Computed values

## Ga2S3 [R-3m], holes
r2SCAN + spin-orbit coupling results
remark: The undoped crystal's own electrons and holes change the coefficient by 10 μV/K or more up to 10¹⁹ per cm³ at 600 K and up to 10²⁰ at 900 K, and the second set's often at heavier doping and lower temperature too. Those values, of which some even have their sign reversed, hang on the gap, and on giving electrons and holes the same relaxation time. r2SCAN usually makes a gap too narrow. HSE06 gives these bands a gap of 1.01 eV
highest power factor over relaxation time (300 K): 28 ×10¹⁰ W/(m K² s)
highest power factor over relaxation time (600 K): 72 ×10¹⁰ W/(m K² s)
highest power factor over relaxation time (900 K): 110 ×10¹⁰ W/(m K² s)

## SrBPO$_{5}$ [P3$_{1}$21], negative charge carriers (e⁻)
r2SCAN + spin-orbit coupling results
highest power factor over relaxation time (300 K): 2.9 ×10¹⁰ W/(m K² s)
highest power factor over relaxation time (600 K): 8.0 ×10¹⁰ W/(m K² s)
highest power factor over relaxation time (900 K): 14 ×10¹⁰ W/(m K² s)